Simulation summary

DFT-PBEsol gives C substituting for N (next to 2 Hf and 4 Ti) in Hf3TiN4 in P4/mmm (1 in 16) a density of electronic states g(E) within roughly 0.4 eV on either side of the Fermi level of 0.330 states/eV per atom.

HSE06+D3(BJ) predicts that substitutional I on the S site (site 6 of 6) in Mo3ReS6Te2 in #1 (on 1 of 12 sublattice sites) (remark: doubtful: a missing or small moment may come from starting with too little spin, or none) has a density of electronic states g(E) within roughly 0.4 eV on either side of the Fermi level of 0.181 states/eV per atom.